According to r²SCAN+rVV10 with HSE06 band edges, a F-for-Te substitution in HgGa₄Sb₄Te (space group R3m, #160) (defect formation energy minimized over growth conditions) has a defect formation energy at the valence band maximum (q = +1) of 0.86 eV and a defect formation energy at the valence band maximum (q = -1) of 1.19 eV. At the r²SCAN level, interstitial O complexed with an O-for-N substitution in beta-trisilicon tetranitride (space group P6₃/m, #176) (remark: the host may rearrange around O_i(-2)) shows a pair binding energy ((O_N–Oᵢ)′ from O_N• + Oᵢ′′, positive = bound) of 3.31 eV. According to r²SCAN+rVV10, the (010) surface of KSrPS4 (space group Pnma) (ending in half a plane of S over KSrPS2) has an azimuthally averaged tensile surface stress of -0.1 N/m. At the HSE06 level, a Cr-for-Zn substitution in Sr₂ZnP₂ (space group Cmc2₁, #36) shows a (+1/0) defect level above the top of the valence band of 0.13 eV, a (+1/0) defect level below the bottom of the conduction band of 1.41 eV, a (0/−1) defect level above the top of the valence band of 0.68 eV and a (0/−1) defect level below the bottom of the conduction band of 0.86 eV. According to r²SCAN+rVV10 with HSE06 band edges, a Mg-for-La substitution in BaLaAuTeSe₂ (space group Cmcm, #63) has a (0/−1) defect level above the top of the valence band of 0.03 eV and a (0/−1) defect level below the bottom of the conduction band of 1.74 eV. According to r²SCAN+rVV10, a (1 0 0)-oriented surface of copper(II) trifluoromethanesulfonate (space group P-1, #2) (CS termination above OF) has an azimuthally averaged tensile surface stress of 0.3 N/m. According to r²SCAN, a (1 0 2)-oriented surface of Sc₂PdCu (space group P4/mmm, #123) (Sc₂PdCu termination above Sc₂PdCu) has a surface energy σ of 1.34 J m⁻². At the r²SCAN with HSE06 band edges level, interstitial H in Mg₄ZnO₅ (space group C2/m, #12) shows a (+1/−1) defect level above the top of the valence band of 4.32 eV and a (+1/−1) defect level below the bottom of the conduction band of 1.08 eV.